At the GGA-PBE level, TiN shows a near-Fermi-level density of states (DOS, window half-width ≈ 0.2 eV) of 0.422 states/eV per atom, a Fermi velocity averaged over the Fermi surface of 7.051 10⁵ m/s, a Hill shear modulus of 188.8 GPa, a modulus of elasticity (Hill average) of 462.2 GPa, a single-crystal elastic constant C11 of 579.7 GPa and a single-crystal elastic constant C12 of 128.5 GPa. As measured, it has a shear modulus of 176.2 GPa, a Young's modulus of 440 GPa, a C11 of 625 GPa (cubic) and a C12 of 165 GPa (cubic).

According to PW91, GeSb2Se2Te2 in R3m (remark: doubtful) has a near-Fermi-level density of states (DOS, window half-width ≈ 0.2 eV) of 0.144 states/eV per atom.

According to GGA-PBE, HfSiCSn in P3m1, trigonal (remark: doubtful: the cell's symmetry or starting geometry may have kept it from a lower structure) has a near-Fermi-level density of states (DOS, window half-width ≈ 0.2 eV) of 0.567 states/eV per atom.

At the GGA-PBE level, CsCl-type MgPd in Pm-3m shows a near-Fermi-level density of states (DOS, window half-width ≈ 0.2 eV) of 0.430 states/eV per atom, a ħω_p (directional average) of 7.534 eV and a direction-averaged ρλ of 8.152 10⁻¹⁶ Ω m².

According to r2SCAN meta-GGA, Ti3Co3GeSi2 in P-6 has a near-Fermi-level density of states (DOS, window half-width ≈ 0.2 eV) of 0.616 states/eV per atom, a spin polarization ratio near the Fermi energy of 11.57 % and a max. atomic spin moment m<sub>s</sub> of 0.434 μB.

At the GGA-PBEsol level, Ni<sub>4</sub>GeSi<sub>3</sub> in Amm2, orthorhombic ((001)-plane biaxial strain: +1.5%, cell clamped out of plane) shows a near-Fermi-level density of states (DOS, window half-width ≈ 0.2 eV) of 0.304 states/eV per atom, a total energy per atom referenced to zero strain of 5.951 meV per atom and a mean biaxial stress (tension positive) of 5.257 GPa.

According to GGA-PBEsol, Co<sub>2</sub>GaAl in P4/mmm, tetragonal (+3% [110] uniaxial strain) has a near-Fermi-level density of states (DOS, window half-width ≈ 0.2 eV) of 0.542 states/eV per atom, a Fermi velocity averaged over the Fermi surface of 2.513 10⁵ m/s, a total energy per atom referenced to zero strain of 8.562 meV per atom and a stress along the uniaxial loading direction (positive for tension) of 8.142 GPa.

According to GGA-PBE, NiCu<sub>2</sub>Al<sub>5</sub> in Pmm2, orthorhombic has a near-Fermi-level density of states (DOS, window half-width ≈ 0.2 eV) of 0.385 states/eV per atom.

According to WC, C40 TaGe<sub>2</sub> has a near-Fermi-level density of states (DOS, window half-width ≈ 0.2 eV) of 0.362 states/eV per atom.

At the revPBE level, CuInO<sub>2</sub> in P4mm, tetragonal (4 GPa) shows a near-Fermi-level density of states (DOS, window half-width ≈ 0.2 eV) of 0.298 states/eV per atom and a Fermi velocity averaged over the Fermi surface of 5.576 10⁵ m/s.

At the GGA-PBEsol level, YNi<sub>2</sub>Si<sub>2</sub> in I4/mmm, tetragonal (-0.8% [100] uniaxial strain) shows a near-Fermi-level density of states (DOS, window half-width ≈ 0.2 eV) of 0.621 states/eV per atom, a total energy per atom referenced to zero strain of 0.696 meV per atom and a stress along the uniaxial loading direction (positive for tension) of -1.594 GPa.

At the rSCAN level, NiO in F-43m shows a near-Fermi-level density of states (DOS, window half-width ≈ 0.2 eV) of 0.737 states/eV per atom, a Fermi velocity averaged over the Fermi surface of 2.038 10⁵ m/s, a spin polarization ratio near the Fermi energy of -99.98 % and a max. atomic spin moment m<sub>s</sub> of 1.629 μB. In the lab, NiO (Fm-3m) shows an ordered moment of 1.9 μB (for Ni).

According to TPSS, B11 TiAu in P4/nmm, tetragonal has a near-Fermi-level density of states (DOS, window half-width ≈ 0.2 eV) of 0.529 states/eV per atom.

At the DFT-LDA level, PtNi<sub>3</sub>Si<sub>4</sub> in Pm, monoclinic ((001) plane strained biaxially by +1.5%) shows a near-Fermi-level density of states (DOS, window half-width ≈ 0.2 eV) of 0.259 states/eV per atom.

At the GGA-PBE level, RuRhAl<sub>2</sub> in Fm-3m, cubic shows a near-Fermi-level density of states (DOS, window half-width ≈ 0.2 eV) of 0.292 states/eV per atom, a Fermi velocity averaged over the Fermi surface of 7.854 10⁵ m/s, a Hill shear modulus of 117.8 GPa, a modulus of elasticity (Hill average) of 296.0 GPa, a single-crystal elastic constant C11 of 363.1 GPa and a single-crystal elastic constant C12 of 121.8 GPa.

At the GGA-PBE level, orthorhombic PdSn shows a near-Fermi-level density of states (DOS, window half-width ≈ 0.2 eV) of 0.234 states/eV per atom.